DFT results

## Ga₅NAs₃Bi (space group No. 160)
r²SCAN results
formation enthalpy: -0.13 eV/atom

## Hf₂ZrGeO₈ (space group No. 65)
M06-SX results
computed lowest direct bandgap: 4.692 eV

## indium gallium selenide (In₅GaSe₆) (space group No. 8), +2% (001) biaxial strain
HSE06+D3 results
longest Se bond length in the first coordination shell: 2.678 angstrom
perpendicular strain ε_⊥ along the (001) normal: -1.501 %

## niobium tin platinum sulfide (NbSnPt₂S₈) (space group No. 10)
rVV10 results
formation enthalpy: -0.62 eV/atom

## intermetallic MnCo₂Fe₈ (space group No. 12)
r²SCAN results
density of states within about 0.4 eV of the Fermi energy: 0.667 states/eV per atom
spin polarization around the Fermi energy: -6.39 %
maximum site-projected spin moment: 2.659 Bohr magnetons

## intermetallic Sc₅Ir₄Ga (space group No. 123), keeping the Sc₅Co₄Ga lattice
r²SCAN results
remark: doubtful
density of states within about 0.2 eV of the Fermi energy: 0.216 states/eV per atom

## BaCaScNbO6 (space group R3)
revTPSS results
computed lowest direct bandgap: 3.384 eV

## Mn4GaAl3 (space group Pmmm), spins ferromagnetic
r2SCAN+rVV10 results
magnetic moment per atom: 1.36 μB/atom

## calcium yttrium oxide (Ca₆Y₂O) (space group No. 225)
PET-OMat-S (machine-learned potential) results
minimum optical phonon frequency ω_min at the Γ point (imaginary modes negative): 70.11 cm⁻¹

## CdIn₄P₄S (space group No. 160), +1% (0001) biaxial strain
PBEsol results
harmonic mean of the directional hole effective masses: 0.130 m0
energy difference ΔE with respect to the unstrained lattice: 1.959 meV atom⁻¹
average of the two in-plane principal stresses (tension taken as positive): 1.281 GPa

## Cd3Hg2ZnTe6 (space group P3m1)
HSE06 results
computed lowest direct bandgap: 0.754 eV

## Y₂Ru₂O₇ (yttrium ruthenate) (space group No. 227)
r²SCAN results
mean atomic volume: 11.9 A^3/atom

## Sr₄TiGeO₈ (space group No. 65)
MACE-MPA-0 (machine-learned potential) results
mean atomic volume: 13.6 A^3/atom

## NaMg₂AlSeS₃ (space group No. 8), -1% (010) biaxial strain
GLLB-SC results
computed bandgap energy: 5.89 eV

## intermetallic NiAu₅ (space group No. 10)
r²SCAN results
remark: doubtful: it includes the strain energy of another functional's geometry
formation enthalpy: 0.09 eV/atom

## calcium cobalt fluoride (CaCoF₆) (space group No. 166)
PBEsol results
remark: doubtful
mean atomic volume: 11.2 A^3/atom

## palladium iron telluride (PdFe₂Te₄) (space group No. 12)
PBEsol+DMFT results
largest local d moment surviving at long times in the paramagnet: 0.850 Bohr magnetons
largest instantaneous d-shell magnetic moment: 1.869 Bohr magnetons
quasi-particle mass in units of the bare band mass: 1.828

## intermetallic Ti₂CuAl₃ (space group No. 194), shear strain of +3.6% between the [112̄0] and [0001] directions
PBEsol results
density of states within about 0.4 eV of the Fermi energy: 0.815 states/eV per atom
spin polarization around the Fermi energy: -6.39 %
maximum site-projected spin moment: 0.271 Bohr magnetons
energy difference ΔE with respect to the unstrained lattice: 5.235 meV atom⁻¹
shear stress component: 3.142 GPa

## In₆PSb₅ (space group No. 25)
PET-OMAD-S (machine-learned potential) results
elastic-constant Debye temperature T_D: 196.3 K

## AuPTe (space group No. 8), [010] axis strained uniaxially by +2.4%
LDA results
remark: doubtful
mean Fermi velocity ⟨v_F⟩: 6.432 10⁵ m/s

## CdSn₂Se₂Te (space group No. 69)
PBEsol results
density ρ: 6.616 g cm⁻³
average nearest-neighbour interatomic distance: 2.951 angstrom
lattice constant a: 5.922 angstrom
length of lattice vector b: 5.938 angstrom
c-axis lattice parameter: 18.14 angstrom
⟨d⟩ from the Cd site to its 6 NNs: 2.984 angstrom

## Ca2Ag2AlSn3 (space group Cm), at 0.5 GPa
PBEsol results
elastic-constant Debye temperature T_D: 223.0 K

## titanium cobalt palladium silicide (Ti₃Co₂PdSi₃) (space group No. 8)
PET-OMat-S (machine-learned potential) results
G_VRH: 54.18 GPa
aggregate Young's modulus Y (VRH): 143.8 GPa
isotropic Poisson ratio (VRH): 0.327
aggregate compressional wave velocity V_P: 6.135 km s⁻¹
transverse wave speed c_T in a polycrystalline solid: 3.112 km s⁻¹
elastic-constant Debye temperature T_D: 421.9 K

## O1-nickel(IV) oxide (space group No. 164), [11̄00] axis strained uniaxially by -1.6%
optB88-vdW results
remark: doubtful: it relaxed to a cell whose proportions differ from the given one's by over 8%
computed lowest direct bandgap: 1.025 eV